According to DFT-PBEsol, KB2AsO6 [R-3] (remark: doubtful) has a hole mass (harmonic mean over directions) of 3.091 m_e. At the LAK level, BaO$_{6}$SbScSr [R3] (remark: doubtful) shows a hole mass (harmonic mean over directions) of 1.433 m_e. According to DFT-r2SCAN, Ba$_{2}$OTe [P4/nmm] has a hole mass (harmonic mean over directions) of 0.762 m_e and a median energy of the optical transitions of 5.851 eV. According to LDA (VWN), B8 MgTe (+4.5% biaxial strain in the (0001) plane) has a hole mass (harmonic mean over directions) of 0.198 m_e.